Calculated properties

formula, space group, system, method, remark, result
"H₂* dissociation to 2 H* on CoSi(100) (Co/Si termination, 8.5 Cl/nm² precoverage)", -, 1.17 nm² of surface per periodic cell, RPBE//rev-vdW-DF2, the surface itself rearranges; any barrier to entering the layer is left out, energy of the transition state relative to the gas-phase reactant 0.42 eV
gaseous Mo(CO)3(CNMe), -, name: tricarbonyl(methyl isocyanide)molybdenum, G0W0@ωB97X-D3(BJ)//ωB97X-D3(BJ), not checked against measurements, "binding energy of occupied level 1 (counted from the highest, with levels of like energy grouped) 7.3 eV; binding energy of occupied level 2 (counted from the highest, with levels of like energy grouped) 7.4 eV; binding energy of occupied level 3 (counted from the highest, with levels of like energy grouped) 12.9 eV; binding energy of occupied level 4 (counted from the highest, with levels of like energy grouped) 13.1 eV; binding energy of occupied level 5 (counted from the highest, with levels of like energy grouped) 13.6 eV; binding energy of occupied level 6 (counted from the highest, with levels of like energy grouped) 14.0 eV"
bare GaN(10-10), -, "ordered monolayer of the amine C6H7N (R-NH2 → RNH2*, R = phenyl), 3.04 molecules per nm², 1 per cell", rev-vdW-DF2, "this kind of calculation missed its lab check; such tilts were far too large; protons moved, so the layer isn't quite the equation's product", tilt of the tails from the surface normal 61 degrees
elementary step *CH₃C(O)CHCCH₂ → *CH₃C(O)CHCCH + *H over Sc/Si-terminated ScSi(010) (lattice parameters ordered c < a < b), -, -, optB88-vdW//rev-vdW-DF2, not checked against measurements, reaction energy (each species adsorbed separately) -0.01 eV
gaseous SnH(NMe2)2, -, name: bis(dimethylamido)hydridotin, binary-encounter-Bethe (BEB) theory on Hartree-Fock orbitals with an ωB97M-V threshold, this method missed its lab check; its ionization threshold is unsure, peak total electron-impact ionization cross section 19.9 Å²
amorphous Al₃O₃N network, -, "reaction Al-N + HCl → Al-Cl + H-N of one molecule with one Al-N bond, for cleavage of one typical Al–N bond of length 1.89 Å, Al center bound to 2 O and 2 N, departing N bound to 4 Al, angles at N of 95°, 105° and 127° to the bond", r²SCAN+rVV10, a learned potential made the glass; other bonds change too; the molecule falls apart with no barrier, zero-point correction to the reaction energy (from the free gas and the empty glass) 0.20 eV
TiAlN2, I41/amd, "interstitial P, P takes a site of N and pushes that atom out, under 1 bar each of PH3 and H2, if no compound forms", r2SCAN meta-GGA, "not checked against measurements; the small cell strains the interstitial, raising its energy", log10 of the solubility in P atoms per host atom (100 °C) -102.4; log10 of the solubility in P atoms per host atom (400 °C) -56.6; log10 of the solubility in P atoms per host atom (800 °C) -35.2
"ZrO₂ (polar orthorhombic, No. 29) doped with Sr and Ta on 6.25% and 12.5% of the cation sites respectively", -, "fully relaxed, one Zr₂₆Ta₄Sr₂O₆₄ special quasirandom structure (SQS), single-domain, x_1 along the long axis and x_3 along P, with P referenced to fluorite", HSE06 hybrid DFT, not checked against measurements, elastic constant C11 247 GPa; elastic constant C22 366 GPa; elastic constant C33 371 GPa; elastic constant C23 121 GPa; elastic constant C13 68 GPa; elastic constant C12 96 GPa